Computed values

According to PET-OMat-S (machine-learned potential), CoCuAg2 (space group Fm-3m) has a lowest zone-center optical phonon frequency (negative if imaginary) of 130.5 cm^-1.

At the PET-OMat-S (machine-learned potential) level, Ti2NbCN2 (space group P3m1) shows an elastic stiffness coefficient c44 of 164.8 GPa, a polycrystalline Poisson's ratio ν (Hill average) of 0.263, a longitudinal sound speed in the polycrystalline material of 8.683 km/s, a polycrystalline transverse sound velocity of 4.926 km/s and a θD from elastic constants of 749.8 K.